compound, space group, case, theory, energy relative to the P4/nmm order with 50% unlike pairs [meV/atom]
Cr2WNbN2, P4/nmm, P4/nmm order with 0% unlike pairs, PET-OMat-S (machine-learned potential), 3.151